DFT results

At the r2SCAN level, cubic Ta3CuAl2C (space group Fd-3m) shows a V/N of 14.1 Å³ per atom. At the r2SCAN level, Pt2InBi2 (space group P21/m) shows a minimum Pt–In interatomic distance of 2.71 Å and a minimum Pt–Bi interatomic distance of 2.74 Å.